Formula & Case & Method & Remark & log10 of the rate constant from the adsorbed state in s⁻¹ at 250 °C \\
\hline
Cu2O(100) with 5.6 bridging OH per nm² (a model of copper's native oxide) & reaction HfCl4 → HfCl3* + Cl* at a full inhibitor layer of acetylacetone (enol) (bound by Hacac + OH* → C5H7O2* + H2O; 2.8 per nm²), 1.43 nm² cell, gas at 10 Pa & transition-state theory on optB88-vdW//r2SCAN+rVV10 & not checked against measurements; from a constrained structure, not a true saddle; the top may be a constrained point on the way into the layer; with estimated vibrations & 7.7 \\